## Ba3Cd2Sb4 (#12), (010) face, 4.9 Å thin film
HSE03 results
E_vac − E_VBM: 3.5 eV